Pb2BiNbO6 (Amm2), -3% biaxial strain in the (010) plane; MACE-MPA-0 (machine-learned potential); strain energy per atom 8.817 meV atom⁻¹; half-trace of the in-plane stress tensor (compression negative) -2.746 GPa
HfZrSe10, sheet, -0.5% biaxial strain in its plane; PET-MAD-S 1.6 (machine-learned potential); strain energy per atom 0.388 meV atom⁻¹; mean normal membrane stress (tension positive) -0.324 N/m
Sn3MgO4 (No. 8), +1.2% strain applied along the [001] axis; PBE+D3(BJ); strain energy per atom 0.434 meV atom⁻¹; uniaxial tensile stress (negative in compression) 0.702 GPa
ordered Sn0.125Si0.875 (No. 215), biaxially strained by +0.5% in the (001) plane; MACE-MPA-0 (machine-learned potential); strain energy per atom 0.425 meV atom⁻¹; half-trace of the in-plane stress tensor (compression negative) 0.611 GPa
α-cristobalite SiO2, uniaxial strain ∥ [110]: +2%, transverse dimensions constant; BKS (force field); strain energy per atom 1.056 meV atom⁻¹; uniaxial tensile stress (negative in compression) 1.286 GPa
W3Nb2C2N3 (No. 6), biaxially strained by +2% in the (010) plane; LDA (remark: doubtful); strain energy per atom 20.49 meV atom⁻¹
MoSSe, sheet, in-plane εxx = εyy = -1%; GGA-PBEsol; strain energy per atom 3.301 meV atom⁻¹; mean normal membrane stress (tension positive) -1.646 N/m
SnSSe (P3m1), -0.8% biaxial strain in the (0001) plane; SevenNet-0+D3(BJ) (machine-learned potential); strain energy per atom 1.083 meV atom⁻¹; half-trace of the in-plane stress tensor (compression negative) -0.916 GPa
B2 AuLu (No. 221), biaxially strained by -2% in the (111) plane; PET-OMat-S (machine-learned potential); strain energy per atom 8.241 meV atom⁻¹; half-trace of the in-plane stress tensor (compression negative) -3.038 GPa
TiTaV2C4 (No. 13), biaxially strained by -0.75% in the (100) plane; PET-OMAD-S (machine-learned potential); strain energy per atom 1.829 meV atom⁻¹; half-trace of the in-plane stress tensor (compression negative) -3.992 GPa
ZnFeMn2C (No. 123), uniaxial strain ∥ [001]: +1.6%, transverse dimensions constant; MACE-MPA-0 (machine-learned potential); strain energy per atom 3.116 meV atom⁻¹; uniaxial tensile stress (negative in compression) 5.323 GPa
TiWO4 (No. 65), +1.5% biaxial strain parallel to (001), zero out-of-plane strain; PET-OMAD-S (machine-learned potential); strain energy per atom 7.887 meV atom⁻¹; half-trace of the in-plane stress tensor (compression negative) 7.643 GPa
ordered W0.75Mo0.25Ge0.25Si1.75 (No. 38), biaxially strained by +1.5% in the (010) plane; PET-OMat-S (machine-learned potential); strain energy per atom 7.627 meV atom⁻¹; half-trace of the in-plane stress tensor (compression negative) 5.781 GPa
cubic TiBaO3, biaxially strained by +1.6% in the (001) plane; r²SCAN (remark: doubtful); strain energy per atom 6.700 meV atom⁻¹
SnCdCu2O4 (No. 164), biaxially strained by +1.6% in the (11-20) plane; LDA; strain energy per atom 4.252 meV atom⁻¹; half-trace of the in-plane stress tensor (compression negative) 3.186 GPa
ZnCd2Te3 (No. 36), +2% biaxial strain parallel to (010), zero out-of-plane strain; GGA-PBEsol (remark: doubtful); strain energy per atom 6.960 meV atom⁻¹
GeTe, sheet, -1% biaxial strain in its plane; GGA-PBEsol; strain energy per atom 2.176 meV atom⁻¹; mean normal membrane stress (tension positive) -0.721 N/m
Al3Zr4C6 (No. 194), -3% strain applied along the [0001] axis; MACE-MPA-0 (machine-learned potential); strain energy per atom 11.30 meV atom⁻¹; uniaxial tensile stress (negative in compression) -9.615 GPa
MoTiCN (No. 156), uniaxial strain ∥ [0001]: +1%, transverse dimensions constant; SevenNet-l3i5 (machine-learned potential); strain energy per atom 2.074 meV atom⁻¹; uniaxial tensile stress (negative in compression) 6.295 GPa
WMoS2Se2 (Pm), +3% biaxial strain in the (001) plane, other dimensions held; r²SCAN+D3(BJ); strain energy per atom 26.64 meV atom⁻¹; half-trace of the in-plane stress tensor (compression negative) 7.139 GPa
Ge5SiP6, sheet, in-plane εxx = εyy = +1.2%; GGA-PBEsol; strain energy per atom 2.691 meV atom⁻¹; mean normal membrane stress (tension positive) 1.143 N/m
ordered Hf0.25Ti0.75O2 (No. 21), +2.25% strain applied along the [100] axis; GFN1-xTB (tight binding); strain energy per atom 2.690 meV atom⁻¹; uniaxial tensile stress (negative in compression) 3.582 GPa
CdKSb (No. 129), -0.75% strain applied along the [110] axis; r²SCAN; strain energy per atom 0.207 meV atom⁻¹; uniaxial tensile stress (negative in compression) -0.291 GPa
GaGd (No. 63), +1% biaxial strain parallel to (001), zero out-of-plane strain; PET-OMat-S (machine-learned potential); strain energy per atom 2.058 meV atom⁻¹; half-trace of the in-plane stress tensor (compression negative) 1.314 GPa